DFT results

[r²SCAN+D3(BJ)] zirconium nitride bromide [No. 166]: c33 = 48.91 GPa, c44 = 9.39 GPa, Hill-averaged Poisson ratio = 0.298
[LDA (VWN)] Nb-Mo-Pt compound NbMoPt6 [No. 123]: magnetic moment per atom = 0.16 μ_B/atom
[DFT-r2SCAN] Ru-Co-Ni-Al compound RuCo4NiAl2 [No. 166]: a-axis length = 4.056 Å, cell parameter along the c axis = 19.84 Å, density ρ = 7.920 g/cm3, mean distance to the closest neighbouring atom = 2.445 Å
[DFT-r2SCAN] Pd-Au-In compound Pd7AuIn4 [No. 187], on the lattice of Ni7AuIn4: mean distance to the closest neighbouring atom = 2.556 Å, mean first-shell distance ⟨R⟩ for the Pd site = 2.777 Å